DFT results

Ca<sub>5</sub>Cu<sub>6</sub>O<sub>12</sub> (space group P2/c) | DFT-r2SCAN (remark: has imaginary modes; without LO-TO splitting) | highest optical phonon frequency at Γ 667 cm-1
SrAg<sub>2</sub>ZnF<sub>8</sub> (space group P-1) | DFT-r2SCAN (remark: without LO-TO splitting) | highest optical phonon frequency at Γ 476 cm-1